DFT results

With ωB97X-D3(BJ), we obtain for gaseous Mo(SiMe3)F5 (name: pentafluoro(trimethylsilyl)molybdenum) (remark: the neutral has a lower form) a largest fluorine–molybdenum–silicon bond angle of 126 degrees.

With ωB97X-D3(BJ), we obtain for gaseous Mo(SiH3)F5⁻ (doublet, anion of: pentafluoro(silyl)molybdenum) a largest fluorine–molybdenum–silicon bond angle of 146 degrees.